DFT results

PdTeSe (P3m1), +3% biaxial strain in the (0001) plane, other dimensions held; PBE+D2 (remark: doubtful); average band velocity magnitude at E_F: 5.619 10⁵ m/s
Cd2SSe (P-4m2), P-4m2 order with 33% unlike pairs; DFT (r2SCAN); relative energy vs. I212121 ordering: 0.587 meV per atom